Q: What does HSE06 ΔSCF on r²SCAN+rVV10 geometries give for a surface Ge atom (bonded to 3 Ge, and to O of the adsorbate; 0.6 Å below the adsorbate-free surface's top heavy atom; one of 2 alike) beside intact adsorbed O3 on adsorbate-free Ge(100) with buckled Ge-Ge dimers in a p(2×2) arrangement (coverage 0.78 × 10¹⁴ cm⁻²) (remark: a 3p hole stands in for the 3d one; at best metastable, as a reacted form is lower)?
A: The EB(Ge 3d5/2) (adsorbate-free surface E_vac = 0, calibrated to one experimental line) is 34.04 eV and the Ge 3d5/2 core-level shift with respect to the substrate line is 0.22 eV.